According to DFT-r2SCAN, tetragonal CoCeGe (P4/nmm, #129) has a net magnetic moment of 0.45 μB per atom.
At the DFT-PBEsol level, FeCo3Pd3 (Imm2) shows a net magnetic moment of 1.30 μB per atom.
At the optB86b-vdW level, the (11-20) surface plane of trigonal NiCo2PdGe2 (P3m1, #156) (d_slab = 6.0 Å) shows a net magnetic moment of 0.24 μB per atom.
At the DFT-HSE06 level, monoclinic TaVO4 (P21/c, #14) shows a net magnetic moment of 0.33 μB per atom.
According to N12, tetragonal Cu2Pd5NiMn4 (I4/mmm, #139) has a net magnetic moment of 1.45 μB per atom.
According to DFT-PBEsol, tetragonal MnMgSi (P4/nmm, #129) has a net magnetic moment of 0.56 μB per atom.
At the DFT-r2SCAN level, the (10-11) surface plane of rhombohedral ZnNi4 (R-3m, #166) (d_slab = 8.6 Å) shows a net magnetic moment of 0.50 μB per atom.
At the PBEsol+SOC level, orthorhombic USi (Pnma, #62) shows a net magnetic moment of 0.49 μB per atom.